compound & space group & functional & remark & electron effective mass m* [m₀] \\
\hline
YScN2 & Pmmm & SCAN & doubtful & 0.22 \\